With r2SCAN-D4//ωB97X-D3(BJ), we obtain for gaseous SiHF2Br (name: bromodifluorosilane) an adiabatic ionization energy of 11.15 eV. With ωB97M-V//ωB97X-D3(BJ), we obtain for gaseous Ru(CO)4(N2) (name: tetracarbonyl(dinitrogen)ruthenium) (remark: not checked against measurements; far from the other functionals) an adiabatic ionization energy of 7.10 eV. Calculations on gaseous ZnMe(nBu) (name: butyl(methyl)zinc) with CCSD(T)//ωB97X-D3(BJ) (remark: not checked against measurements) yield an adiabatic ionization energy of 8.37 eV. Calculations on gaseous NiCl2(PH3) (name: dichloro(phosphine)nickel) with ωB97M-V//ωB97X-D3(BJ) (remark: not checked against measurements) yield an adiabatic ionization energy of 9.27 eV, a vertical electron affinity of 2.27 eV, an adiabatic electron affinity of 2.54 eV and an anion vertical detachment energy of 2.83 eV. With ωB97M-V//ωB97X-D3(BJ), we obtain for gaseous Ti(SiCl3)Cl2 (name: dichloro(trichlorosilyl)titanium) (remark: not checked against measurements; a ground state's spin is unsure) an adiabatic ionization energy of 8.06 eV. With B2GP-PLYP-D3(BJ)//ωB97X-D3(BJ), we obtain for gaseous OsS (name: osmium monosulfide) (remark: not checked against measurements; a ground state's spin is unsure) an adiabatic ionization energy of 8.36 eV. With ωB97M-V//ωB97X-D3(BJ), we obtain for gaseous GeCl2(NHMe) (name: dichloro(methylamido)germanium) (remark: not checked against measurements) an adiabatic ionization energy of 7.48 eV. Calculations on gaseous RhO3 (name: rhodium trioxide) with ωB97M-V//ωB97X-D3(BJ) (remark: not checked against measurements; spin-contaminated; a ground state's spin is unsure) yield an adiabatic ionization energy of 11.35 eV. Calculations on gaseous HfF4(CO) (name: carbonyltetrafluorohafnium) with B2GP-PLYP-D3(BJ)//ωB97X-D3(BJ) (remark: not checked against measurements; DFT may falsely share the charge between the ion's pieces) yield an adiabatic ionization energy (the cation is in loosely held pieces) of 12.41 eV. Calculations on gaseous WF2Cl (name: chlorodifluorotungsten) with ωB97M-V//ωB97X-D3(BJ) (remark: not checked against measurements; a ground state's spin is unsure) yield an adiabatic ionization energy of 8.41 eV. With CCSD(T)//ωB97X-D3(BJ), we obtain for gaseous PdBr2 (name: palladium dibromide) (remark: not checked against measurements) an adiabatic ionization energy (the cation is rearranged) of 9.38 eV, a vertical electron affinity of 2.86 eV, an adiabatic electron affinity of 4.09 eV and an anion vertical detachment energy of 4.42 eV. Calculations on gaseous GaF2(PMe3) (name: difluoro(trimethylphosphine)gallium) with ωB97M-V//ωB97X-D3(BJ) (remark: not checked against measurements) yield an adiabatic ionization energy of 6.17 eV. Calculations on gaseous GeH3Br (name: bromogermane) with ωB97M-V//ωB97X-D3(BJ) (remark: not checked against measurements) yield an adiabatic ionization energy of 10.15 eV, an adiabatic electron affinity of 0.41 eV and an anion vertical detachment energy of 2.24 eV. With CCSD(T)//ωB97X-D3(BJ), we obtain for gaseous HBr (name: hydrogen bromide) (remark: not checked against measurements) an adiabatic ionization energy of 11.53 eV. Calculations on gaseous RhMe2 (name: dimethylrhodium) with PBE0-D3(BJ)//ωB97X-D3(BJ) (remark: not checked against measurements; a ground state's spin is unsure) yield an adiabatic ionization energy of 7.90 eV. Calculations on gaseous Fe(CO) (name: carbonyliron) with r2SCAN-D4//ωB97X-D3(BJ) (remark: a ground state's spin is unsure; the neutral has a lower form) yield an adiabatic ionization energy of 7.06 eV.